Simulation summary

Formula	Case	Theory	Remark	Effective screening length of the electrodes [angstrom]
ferroelectric Pca2_1 ZrO₂(001) film sandwiched between Ti-terminated TiN(111) electrodes under short-circuit conditions	8 cation planes thick, rock-salt TiN strained to fit the film, abrupt single-domain model, polarization counted from cubic fluorite, with 1/2 F added for each outermost cation at its top interface, at the top electrode	r2SCAN+rVV10	this method missed its lab check; a band edge is near the Fermi level in r2SCAN+rVV10, so carriers may spill into the film; includes any change in the interface's bonding	-0.007